Calculated properties

crystal & symmetry & theory & resistivity of a square wire of width 8 nm at 300 K [uOhm cm] \\
\hline
SrZn$_2$ & #74 & DFT (PBEsol) & 59.4 \\
ordered Hf$_{0.5}$Zr$_{0.5}$Si & #38 & DFT (PBEsol) & 33.0 \\
ThPt$_2$ & #139 & DFT (PBEsol) & 18.5 \\
Mg$_2$RhPd & #225 & DFT (PBEsol) & 25.2 \\
BaZn$_2$Ge$_2$ & #139 & DFT (PBEsol) & 70.5 \\
PtBe & #123 & DFT (PBEsol) & 15.5 \\
TcRh & #166 & DFT (PBEsol) & 14.4 \\
BaPt$_3$Al$_2$ & #191 & DFT (PBEsol) & 11.2 \\
ThIrSn & #189 & DFT (PBEsol) & 48.5 \\
ThRhIn$_5$ & #123 & DFT (PBEsol) & 23.7 \\
Lu$_3$Ru$_3$GeAs$_2$ & #189 & DFT (PBEsol) & 6.7 \\
Pt$_4$Zn$_3$Ge$_5$ & #215 & DFT (PBEsol) & 43.6 \\
C15 TaV$_2$ & #227 & DFT (PBEsol) & 93.7 \\
V$_4$AlGeC$_2$ & #187 & DFT (PBEsol) & 20.1 \\
CaZn2Al2 & I4/mmm & DFT (PBEsol) & 20.0 \\
LaMgSiAs & #164 & DFT (PBEsol) & 41.2 \\